Simulation summary

Formula; Space group; System; Theory; Remark; Result
the aqueous cleavage of the Y-O bond of Y(OH)2(H2O)-OY(OH)2(H2O) (a cluster model of Y2O3) by acid hydrolysis with H3O⁺; -; 3 further explicit waters, etchant at 1 mol/L, hydrolysis; LC-ωPBE-D3(BJ)/SMD//B3LYP-D4; "this method missed its lab check; includes the metal's uptake of water; the metal may hold too few waters; forms with a further bridge, which can be much lower, were left out"; "Gibbs energy of the transition state relative to the separated reactants (Y-O breaks, 25 °C) -83.4 kJ/mol; Gibbs energy of the product complex relative to the separated reactants (25 °C) -98.1 kJ/mol"
the gas-phase dissociative ionization e⁻ + tmeda → (CH3)2NCH2CH2 + NMe2⁺ (rearranged) + 2 e⁻; -; parent molecule: tetramethylethylenediamine; B2GP-PLYP-D3(BJ)//ωB97X-D3(BJ); this method's mean absolute error is over its lab check's limit; thermochemical threshold energy at 0 K 8.92 eV
the reaction Al(C2H5)3* → Al(C2H5)2* + C2H5* on Al-terminated D023-ZrAl3(110); -; -; r²SCAN+rVV10//rev-vdW-DF2; "the same calculation in rev-vdW-DF2 missed its lab check; it probably has a faster way to split; the saddle is mainly another motion than the bond's breaking; a reactant or product has no intact minimum; further bonds break past the saddle"; "activation barrier from the adsorbed reactant 0.02 eV; energy of the transition state relative to the gas-phase reactant -1.52 eV"
gaseous SiH(NH2)2; -; name: diamidohydridosilicon; binary-encounter-Bethe (BEB) theory on G0W0 levels//ωB97X-D3(BJ); not checked against measurements; electron energy at the peak of the ionization cross section 68 eV
cubic ordered AlSb₀.₇₅As₀.₂₅; P4̄3m, No. 215; bismuth replacing arsenic (Bi_As), an ordered alloy, with the pure elements as reservoirs; r²SCAN+rVV10 with HSE06 band edges; not checked against measurements; "formation energy with Fermi level in mid gap 1.09 eV; most stable charge with Fermi level in mid gap 0.00 e"
the gas-phase ligand exchange SiF4 + BCl3 → SiClF3 + BCl2F; -; -; PBE0-D3(BJ)//ωB97X-D3(BJ); not checked against measurements; reaction enthalpy at 298 K -6.3 kJ/mol
ferroelectric NbLiO₃; -; bromine replacing oxygen (Br_O); r²SCAN; -; "distance from the Br atom to its nearest neighbour, O (charge +7) 1.66 Å; displacement of the Br atom from the lattice site (charge +7) 2.05 Å; distance from the Br atom to its nearest neighbour, O (charge +5) 1.72 Å; displacement of the Br atom from the lattice site (charge +5) 1.54 Å; distance from the Br atom to its nearest neighbour, Li (charge +1) 2.27 Å; displacement of the Br atom from the lattice site (charge +1) 0.35 Å"
a shorted capacitor of polar (Pca21) Hf0.5Zr0.5O2 (111) between Ir(111) electrodes; -; 6 cation planes thick, ordered alloy, fcc Ir strained to fit the film, abrupt single-domain model, polarization counted from cubic fluorite, with 1/2 O removed for each outermost cation at its top interface, polarized toward the top interface; PBEsol on r²SCAN+rVV10 geometries; the same calculation in HSE06 missed its lab check; "electron barrier (interface that the polarization points away from) 1.78 eV; electron barrier (interface that the polarization points toward) 1.69 eV; hole barrier (interface that the polarization points away from) 2.23 eV; hole barrier (interface that the polarization points toward) 2.32 eV"
gas-phase conversion of SiH₂(OCH₃)₂ to SiH₃OCH₃ via protonolysis by H₂ with release of CH₃OH; -; -; ωB97M-V//ωB97X-D3(BJ); -; "Eckart tunneling factor at the highest transition state (100 °C) 2.4; Eckart tunneling factor at the highest transition state (200 °C) 1.7; Eckart tunneling factor at the highest transition state (300 °C) 1.4; Eckart tunneling factor at the highest transition state (400 °C) 1.3"
diamond(111), with one H on each top C atom, after adsorbing 18.3 O per nm²; -; 0.88 nm² cell; HSE06//r²SCAN+rVV10; r2SCAN+rVV10 missed its lab check on level shifts; shift of the vacuum level from the unmodified surface (against the potential deep in the slab) 2.13 eV
reaction Ru(acac)2(CO)2* → Ru(acac)(CO)2* + acac* on Ru(10-11); -; acac: acetylacetonate; rev-vdW-DF2; -; "Ru-O distance in the transition state (breaking bond) 2.54 Å; magnitude of the transition state's imaginary frequency (rigid slab) 57 cm-1; net Bader charge on the adsorbate in the transition state -1.86 e; zero-point correction to the forward barrier 0.01 eV"
missing O atom with N added, near the boundary of amorphous SiO₂ on amorphous InGaZnO₄; -; 6.3 Å into the amorphous InGaZnO4 from interface 2; HSE06; one site in one model; "net spin moment (charge state 0) 1 μB; length of the N atom's shortest bond, to Zn (charge state 0) 1.970 Å; intrinsic atomic orbital (IAO) charge of the N atom (charge state 0) -1.02 e; largest Hirshfeld spin of one atom, on N (charge state 0) 0.75 μB"
a free-standing (001) film of 6 cation layers cut from monoclinic (P21/c) ZrO2; -; 2×1 cell, bare, doped with 2 Sm for Zr and 1 O vacancy per 54 Å² cell, dopants in the outermost cation layer; LDA on r²SCAN+rVV10 geometries; not checked against measurements; "solution energy (taking up bixbyite Sm2O3 and giving off monoclinic ZrO2) -0.409 eV per Sm; change on doping in the vacuum-level step (face near the dopants minus far face) -1.28 eV"
amorphous In-Ga-Zn oxide (In:Ga:Zn = 3:2:1); -; O atom (bonded to 1 In and 2 Zn at 1.89 to 2.00 Å), defect-free, quenched sample 8; r²SCAN with semicore states; "such values missed their lab check; a learned potential made the glass; the sign means little, as η is near 1"; quadrupole coupling C_Q of ¹⁷O 4.39 MHz
uncovered (111) face of nickel; -; "Mo atom (in C5MoO5; bonded to 5 C and O, and to 3 Ni of the surface) of reacted Mo(CO)6 (split into C5MoO5 (on Ni) and CO (on Ni)), coverage 1.20 per nm²"; r²SCAN on r²SCAN+rVV10 geometries; other products may be lower; "Bader charge of Mo (ground state) 1.35 e; Bader charge of Mo (with the core hole, counting its charge) 0.96 e; local spin moment of Mo (ground state) 0.23 μB; local spin moment of Mo (with the core hole) 0.05 μB; adsorbate's gain of Bader electrons with the core hole (which overstates the charge transfer) 1.02"
OsSi; Pm-3m; free-standing 1.91 nm thick (100) film, 13 atomic layers, both faces Si-terminated; r²SCAN; "not checked against measurements; magnetic here, unlike the bulk, perhaps spuriously"; "excess energy over the bulk crystal (0 K, surplus atoms referred to diamond Si) 0.191 eV/atom; excess energy per nominal surface area (0 K, surplus atoms referred to diamond Si) 2.30 J/m²"
InAlP₂ (P-4m2) with a substitutional Zn concentration of 6.8×10²⁰/cm³ (6.25% of In lattice sites); -; ordered alloy, periodic array of neutral dopants, at the undoped r2SCAN lattice, no spin-orbit coupling; r²SCAN; not checked against measurements; "Fermi level below the valence band edge (undoped host with as many holes in rigid bands) 0.213 eV; density of states at the Fermi level (undoped host with as many holes in rigid bands) 6.8e+21 per eV per cm³"
4H-SiC(0001) surface with 1 ML OH (one per outermost Si atom); -; ordered monolayer of the silanetriol C6H3F5O3Si (O-H* + R-Si(OH)3 → O-Si(OH)2R* + H2O, R = pentafluorophenyl), 3.49 molecules per nm², 2 per cell; BEEF-vdW on rev-vdW-DF2 geometries; "this kind of calculation missed its lab check; on the hexagonally stacked one of this polytype's two terraces; such changes were mostly too negative; the silanes aren't cross-linked; the uncoated slab has two close forms, which differ in work function"; change in work function on coating (the step in the vacuum level, with no band bending) 1.30 eV
elementary step SiH₂Cl₂* → SiH₂Cl* + Cl* on NiSi(111) (Ni/Si termination) precovered with 6.9 Cl nm⁻²; -; 1.16 nm² cell; rev-vdW-DF2; -; "Si-Cl distance in the transition state (breaking bond) 2.62 Å; magnitude of the transition state's imaginary frequency (rigid slab) 152 cm-1; net Bader charge on the adsorbate in the transition state -0.31 e; zero-point correction to the forward barrier -0.01 eV"
Ca_Zn substitutional defect at the 180° DW on (213̄0) in wz-ZnO; -; an IDB* with a kink every 2½ cells, whose step moves those kinks, charge 0, one defect per 89 Å² of wall; r²SCAN+rVV10; not checked against measurements; "binding energy to the wall (positive if they attract) 0.107 eV; size of its energy difference between the two domains 0.000 eV"
S substituting for Rh at the Σ3 (112)[1-10] symmetric tilt grain boundary in CsCl-type RhAl; -; one solute atom per 0.87 nm²; r²SCAN; not checked against measurements; segregation energy from a substitutional site in bulk RhAl (negative if bound) (most stable site) -1.40 eV
amorphous gallium-zinc oxide (5:1 Ga:Zn); -; Ga atom (bonded to 6 O at 1.89 to 2.11 Å), defect-free, quenched sample 5; r²SCAN with semicore states; "such values missed their lab check; a learned potential made the glass"; quadrupole coupling C_Q of ⁷¹Ga 18.9 MHz
surface reaction CH₃CH₂OH* → CH₃CH₂O* + H* over Ir(111) at a Me-amd coverage of 2.5 per nm²; -; 1.61 nm² cell, Me-amd: N,N'-dimethylacetamidinate; RPBE//rev-vdW-DF2; -; "activation barrier from the adsorbed reactant 0.88 eV; reverse activation barrier from the separately adsorbed products 0.38 eV"
reaction Rh(acac)(cod)* → Rh(cyclo[CCH2CH2CHCHCH2CH2CH])(acac)* + H* on Rh(211) precovered with 5.6 Al per nm²; -; 1.78 nm² cell, acac: acetylacetonate, cod: 1,5-cyclooctadiene; r²SCAN+rVV10//rev-vdW-DF2; "the same calculation in rev-vdW-DF2 missed its lab check on clean surfaces' barriers; the slab's lower magnetic state isn't used"; energy of the transition state relative to the gas-phase reactant -3.05 eV
amorphous gallium-zinc oxide (1:1 Ga:Zn); -; "O atom (bonded to 2 Ga and 1 Zn; 3.51 Å from the defect) at interstitial H (charge +1; as a hydroxyl; nearest metals Zn at 2.5 Å, Ga at 2.5 Å, Ga at 2.5 Å, Ga at 2.6 Å and Zn at 2.8 Å)"; LAK on r²SCAN geometries; "such values missed their lab check; a learned potential made the glass; includes a lasting rearrangement of the glass"; quadrupole coupling C_Q of ¹⁷O 4.90 MHz
monoclinic ZrO2; P21/c; Mg on Zr's site next to Y on Zr's site, in its lowest form at each charge; HSE06; not checked against measurements; "change in formation energy at a hydrostatic volume change of -1.5% (charge -1, Fermi level at the valence band top) 116 meV; change in formation energy at a hydrostatic volume change of +1.5% (charge -1, Fermi level at the valence band top) -76 meV; change in formation energy at -2% biaxial strain in the (001) plane (charge -1, Fermi level at the valence band top) 285 meV; change in formation energy at +2% biaxial strain in the (001) plane (charge -1, Fermi level at the valence band top) -308 meV; change in formation energy at -1% strain under uniaxial stress along [100] (charge -1, Fermi level at the valence band top) 125 meV; change in formation energy at +1% strain under uniaxial stress along [100] (charge -1, Fermi level at the valence band top) -121 meV"
aqueous cleavage of the Si-C bond of Si(OH)2-CH2 in the ring Si(OH)2CH2(SiH2CH2)2 (a cluster model of SiC or SiCO) by HF2⁻; -; 3 further explicit waters, etchant at 1 mol/L, associative path; LC-ωPBE-D3(BJ)/SMD//B3LYP-D4; this method missed its lab check; "Gibbs energy of the reactant complex relative to the separated reactants (25 °C) 21.1 kJ/mol; Gibbs energy of the first transition state relative to the separated reactants (Si-F forms, 25 °C) 85.3 kJ/mol; Gibbs energy of the intermediate relative to the separated reactants (adduct, 25 °C) 61.7 kJ/mol; Gibbs energy of the second transition state relative to the separated reactants (Si-C breaks and 3 H transfers, 25 °C) 173.8 kJ/mol; Gibbs energy of the product complex relative to the separated reactants (25 °C) -63.5 kJ/mol"
hexagonal La₂O₃(0001) hydroxylated to 10.0 OH groups/nm²; -; "O atom (bonded to C; accepting 3 H bonds from O) of intact adsorbed hexafluoroacetylacetone (enol), coverage 0.83 per nm²"; HSE06 ΔSCF on r²SCAN+rVV10 geometries; "its lab check passed, but had no case like this; one of several forms of this termination; the surface is metastable, as it has a lower form; the substrate's O line converged slowly; a bond of the surface opens; a little less sure, as it converged slowly"; core-level O 1s binding-energy shift (relative to the substrate's own line) 2.59 eV
amorphous indium-gallium oxide (3:1 In:Ga); -; "O atom (bonded to 3 In; 2.53 Å from the defect) at an O vacancy holding two H (charge 0; as two H on metals; the missing O was bonded to 3 In and 1 Ga; nearest metals In at 2.1 Å, Ga at 2.2 Å, In at 2.3 Å, In at 2.4 Å and In at 3.3 Å)"; r²SCAN; "not checked against measurements; a learned potential made the glass; with the core hole its sign may differ"; "initial-state O 1s binding-energy shift (relative to its element's mean in the defect-free film) -0.51 eV; initial-state O 1s binding-energy shift (relative to the same atom without the defect) -0.06 eV"
gaseous CH2ClBr; -; name: bromochloromethane; binary-encounter-Bethe (BEB) theory on G0W0 levels//ωB97X-D3(BJ); not checked against measurements; "total electron-impact ionization cross section at 12 eV 0.319 Å²; total electron-impact ionization cross section at 15 eV 1.75 Å²; total electron-impact ionization cross section at 20 eV 4.23 Å²; total electron-impact ionization cross section at 30 eV 7.55 Å²; total electron-impact ionization cross section at 50 eV 10.0 Å²; total electron-impact ionization cross section at 70 eV 10.4 Å²"
Sn–O bond cleavage in SnF₃-OSn(OH)₃ (a cluster model of SnO₂) by OH⁻ in aqueous solution; -; 3 further explicit waters, etchant at 1 mol/L, hydrolysis; LC-ωPBE-D3(BJ)/SMD//B3LYP-D4; "this method missed its lab check; the change with temperature is unreliable; the metal has fewer neighbors than in many solids, so may react far more easily than its film; the metal may hold too few waters; ωB97M-V's barriers on metals are below measured ones; forms with a further bridge, which can be much lower, were left out"; log10 of the Eyring rate per bond in s⁻¹ (80 °C, 1 mol/L of etchant) 2.0
Ce-substituted perovskite SrHfO₃ (1 Ce on Hf sites per 8 formula units); -; stress-free, space group P-1, pseudocubic axes a ≤ b ≤ c; LDA; the same calculation in PBEsol on the r2SCAN+rVV10 structure missed its lab check; "optical permittivity along a 4.55; optical permittivity along b 4.60; optical permittivity along c 4.59"